{"formula": "Al4NP3", "sg": "Amm2", "xc": "PBEsol", "volume [Å³ per atom]": 17.5}
{"formula": "TlOsOCl4", "sg": "C2/m", "case": "+2% biaxial strain in the (100) plane", "xc": "r2SCAN+rVV10", "volume [Å³ per atom]": 22.0}